{"compound": "IrSbAs", "space_group": "P21/c", "system": "hydrogen interstitial defect, growth conditions giving the lowest defect formation energy", "method": "r2SCAN with HSE06 band edges", "formation energy in the +1 charge state with the Fermi level at the valence band maximum [eV]": 1.00, "formation energy in the -1 charge state with the Fermi level at the valence band maximum [eV]": 3.23}
{"compound": "CrVO4-type titanium(III) phosphate", "system": "(110) slab, outermost layer P, subsurface O", "method": "r2SCAN+U", "sphere-integrated magnetisation of the outermost titanium atoms [μB]": 0.00}